AgCd2GaSe4 (Cm), +2% biaxial strain in the (010) plane by PBEsol => volume 26.8 Å³ per atom
AgBi3As2Te2 (P-4m2) by PBEsol => volume 35.2 Å³ per atom